With r2SCAN+U, we obtain for CCoNa3O7P [P2_1] a zz component of the P electric-field-gradient tensor in its principal axis system of 0.34 ×10²¹ V/m² and a quadrupole asymmetry parameter for phosphorus of 0.95. Calculations on HfNi2B2 [I4/mmm] with DFT (r2SCAN) yield a bare Drude plasma energy of 4.95 eV, a smallest principal value of unscreened ħω_p of 3.87 eV, a lowest plasmon energy ħω_pl of 20.45 eV, a −ε_1/ε_2 at 633 nm of 0.35, a solar absorptance α_s (opaque) of 36 % and a luminous transmittance of a 10 nm thick film of 29 %.